Simulation summary

PBE gives monoclinic ZnCdMg2Se4 in #6 (uniaxial strain ∥ [100]: +2%, transverse dimensions constant) (remark: without LO-TO splitting) a highest zone-center phonon frequency of 272 cm⁻¹.